First-principles data

Compound  Space group  Theory  Atomic volume [A^3/atom]
Ba7H12F2  No. 174  r2SCAN meta-GGA  18
C6H17GeN3S3  No. 2  r²SCAN+rVV10  10